Computed values

Formula & Space group & Case & Functional & Remark & Result \\
\hline
CdZn$_4$Se$_2$Te$_3$ & R3m & [1$\bar{1}$00] axis strained uniaxially by -1% & PBEsol & - & elastic strain energy 0.505 meV per atom; uniaxial stress σ (positive in tension) -0.601 GPa \\
Cs$_4$H$_4$SeS$_3$ & Cm & - & r²SCAN & - & crystal density 3.077 g/cm^3; average distance from each atom to its closest neighbor 2.003 Å; lattice parameter a 9.796 Å; lattice constant b 10.93 Å; length of lattice vector c 7.903 Å; angle between the a and c axes of the conventional cell 115.0 ° \\
Na2ThAs2 & P-3m1 & +2.4% biaxial strain in the (11-20) plane, other dimensions held & PET-OMat-S (machine-learned potential) & - & lowest optical phonon frequency at Γ (imaginary shown as negative) 89.51 1/cm \\
AsP$_3$O$_4$F$_4$ & P1 & - & r²SCAN+D3(BJ) & - & lowest optical phonon frequency at Γ (imaginary shown as negative) 56.97 1/cm \\
Sn2Ge3Si3 & Amm2 & - & GFN1-xTB (tight binding) & - & compression modulus 72 GPa \\
BeC$_2$ & P4$_2$/mnm & - & HSE06 & doubtful: it includes the strain energy of another functional's geometry & formation enthalpy 0.81 eV per atom \\
Li$_3$InAl$_2$S$_6$ & I$\bar{4}$ & - & r²SCAN & - & CBM effective mass 0.48 m_0 \\
Ti$_5$Cu & Cmmm & - & SOGGA & - & formation enthalpy 0.03 eV per atom \\
SiO$_2$ & C2 & -2.4% biaxial strain parallel to (010) & non-SCC DFTB (tight binding) & - & elastic strain energy 4.742 meV per atom; mean biaxial stress (tension positive) -2.178 GPa \\
ScMoCr$_4$ & F$\bar{4}$3m & - & PET-OMat-S (machine-learned potential) & - & atomic volume 13.8 Å³ per atom \\
HfZrTa$_2$Si$_2$ & Fmm2 & - & vdW-DF-cx & doubtful: it includes the strain energy of another functional's geometry & formation enthalpy -0.69 eV per atom \\
Hg$_4$ZnSe$_2$Te$_3$ & R3m & -3% biaxial strain parallel to (11$\bar{2}$0) & Stillinger-Weber (force field) & - & lowest optical phonon frequency at Γ (imaginary shown as negative) 23.43 1/cm \\